First-principles data

crystal & space group & case & method & force from third-order IFCs as % of that from second-order IFCs at classical thermal displacements & percent 4-phonon contribution to τ⁻¹ of heat-carrying phonons & percentage of κ_lat carried by phonon coherences \\
\hline
Y3MnAlS7 & P63 & at 300 K & DFT (r2SCAN) & 18 & 5 & 15 \\